DFT results

We ran r²SCAN with HSE06 band edges on a missing S atom in tetragonal AlCd2AgS4 [I-42m, No. 121] and found that its (+2/0) transition level above the valence band is 1.04 eV and its (+2/0) transition level below the conduction band is 1.43 eV.
We ran r²SCAN+rVV10 with HSE06 band edges on a missing Cd atom in rhombohedral Cd4MgTe5 [R3m, No. 160] (position 3a, x/a = 0, y/b = 0, z/c = 0.2) and found that its no. of unpaired e⁻ (charge +2) is 0.00, its no. of unpaired e⁻ (charge 0) is 0.00, its no. of unpaired e⁻ (charge -1) is 1 and its no. of unpaired e⁻ (charge -2) is 0.00.